Simulation summary

Q: What does QSGW with the vertex give for NaBeAs (P63/mmc)?
A: The quasiparticle band gap from QSGW including vertex corrections is 2.64 eV and the minimum direct band gap from QSGW with vertex corrections is 2.81 eV.

Q: What does r2SCAN give for CaIrO4 (P2/c)?
A: The largest site-resolved magnetic moment is 0.86 μB, the spontaneous magnetization is 0.00 T and the energy change from FM to the most stable non-FM ordering is -225 meV per magnetic atom.

Q: What does r2SCAN give for EuZr(BO3)2 (R-3c) (remark: the magnetic order is undecided)?
A: The largest site-resolved magnetic moment is 6.76 μB, the spontaneous magnetization is 0.67 T and the energy change from FM to the most stable non-FM ordering is 0.0 meV per magnetic atom.

Task: estimate the r2SCAN+U result for Ba3Mn2O8 (R-3m).
Answer: enthalpy of formation -2.46 eV/atom